Within PBEsol on HSE06 geometries, the (Cl(O) + Li(Ga)) complex in monoclinic gallia (charge +1, spin 1, on the Ga site with 4 O at a mean 1.84 Å and the O site with 3 Ga at a mean 1.91 Å, about Cs symmetry, nucleus: Li with 3 O at 1.78 to 1.84 Å and 1 Cl at 2.24 Å, part of the defect, 1.84 Å from the atom with the most spin) is found to have an isotropic hyperfine constant a(⁷Li) of -3.04 MHz, a lithium-7 axial hyperfine parameter (A∥ − a_iso)/2 of 1.49 MHz, a ⁷Li quadrupole coupling constant (QCC) of -0.31 MHz and a N↑ − N↓ in the atom's Voronoi cell of -0.008 electrons.

Li on Mg's site next to a vacancy of O in MgO (space group Fm-3m) (charge 0, spin 1/2, about C4v symmetry, nucleus: Li with 5 O at 1.98 to 2.16 Å, part of the defect, 4.46 Å from the atom with the most spin) was studied in DFT-HSE06, where its isotropic hyperfine constant a(⁷Li) equals 6.47 MHz, its lithium-7 axial hyperfine parameter (A∥ − a_iso)/2 equals 1.80 MHz, its ⁷Li quadrupole coupling constant (QCC) equals -0.05 MHz, its N↑ − N↓ in the atom's Voronoi cell equals 0.080 electrons, its atomic s spin population ρs (PAW sphere) equals 0.001 electrons and its l = 1 component of the spin population in the atom's PAW sphere equals 0.002 electrons.